First-principles data

According to DD-RSH-CAM, a Sn_Zn center in ZnInGaO4 (indium gallium zinc oxide) (R3m, no. 160) (remark: this charge state isn't settled) has a nearest-neighbor Sn-O distance (charge state +2) of 1.96 angstrom, a Sn displacement from the ideal lattice site, charge state +2 of 0.08 angstrom, a nearest-neighbor Sn-O distance (charge state +1) of 1.97 angstrom and a Sn displacement from the ideal lattice site, charge state +1 of 0.07 angstrom. At the DFT-HSE06 level, a Sn_Hf center in tetragonal hafnium dioxide (remark: this charge state isn't settled) shows a nearest-neighbor Sn-O distance (charge state +2) of 1.99 angstrom, a Sn displacement from the ideal lattice site, charge state +2 of 0.05 angstrom, a nearest-neighbor Sn-O distance (charge state 0) of 1.99 angstrom, a Sn displacement from the ideal lattice site, charge state 0 of 0.03 angstrom, a nearest-neighbor Sn-O distance (charge state -2) of 2.36 angstrom and a Sn displacement from the ideal lattice site, charge state -2 of 0.01 angstrom.